Calculated properties

## CdLaRbTe₃ (Cmcm, orthorhombic)
r²SCAN+rVV10 results
net magnetic moment: 0.0 μB per atom

## ordered K₀.₅Na₀.₅TaO₃ (R3, rhombohedral)
DFT-r2SCAN results
volume: 14 Å³ per atom

## F₇HfPb (P1, triclinic)
DFT-r2SCAN results
density: 6.30 g/cm³

## wurtzite-derived orthorhombic zinc tin nitride (Pna2₁, orthorhombic)
r²SCAN+rVV10 results
net magnetic moment: 0.0 μB per atom

## CaMgSi (calcium magnesium silicide) (Pnma, orthorhombic)
DFT-r2SCAN results
density: 2.24 g/cm³
energy above competing phases: -80 meV/atom
cohesive energy: 3.32 eV/atom

## Co₃Li₂MnO₈ (R-3m, rhombohedral)
r²SCAN+U results
largest atomic moment: 2.64 μB
magnetisation: 0.00 T
lead of parallel spins over the best other order: -2 meV per magnetic atom

## MnO₂Tl (C2/m, monoclinic)
r²SCAN+U+rVV10 results
density: 8.91 g/cm³
energy above competing phases: 70 meV/atom

## Ca₂Ge₃Ru₄Zn (I4/mmm, tetragonal)
DFT-r2SCAN results
net magnetic moment: 0.0 μB per atom